Computed values

CaCu5-type Pt$_5$Sr, +2.4% (10$\bar{1}$0) biaxial strain, out-of-plane dimension fixed
functional: HSE06
near-Fermi-level density of states (DOS, window half-width ≈ 0.2 eV): 0.509 states/eV per atom
total energy per atom referenced to zero strain: 26.25 meV per atom
avg. in-plane stress (+ = tension): 8.807 GPa